We ran SCAN on Se2 Te4 V3 [P3m1, trigonal] and found that its density of states within about 0.2 eV of the Fermi energy is 0.214 states/eV per atom, its spin polarisation of the electronic states near the Fermi level is 44.36 % and its maximum site-projected spin moment is 1.343 μ_B.
We ran HSE06 hybrid DFT on D019 WCo3 [P63/mmc] (-1.2% biaxial strain in the (0001) plane) and found that its density of states within about 0.2 eV of the Fermi energy is 0.207 states/eV per atom, its spin polarisation of the electronic states near the Fermi level is -21.12 % and its maximum site-projected spin moment is 1.151 μ_B.
We ran r2SCAN meta-GGA on Y2MnRu2 [Immm] and found that its density of states within about 0.2 eV of the Fermi energy is 0.603 states/eV per atom, its spin polarisation of the electronic states near the Fermi level is 17.26 %, its G_VRH is 36.54 GPa, its Young's modulus (Voigt–Reuss–Hill average) is 97.94 GPa, its maximum site-projected spin moment is 3.924 μ_B and its Poisson's ratio (Hill) is 0.340.
We ran BLYP on hexagonal PtSn ((11-20) in-plane biaxial strain of +0.75%) and found that its density of states within about 0.2 eV of the Fermi energy is 0.393 states/eV per atom and its avg. Fermi velocity vF is 9.129 10⁵ m/s.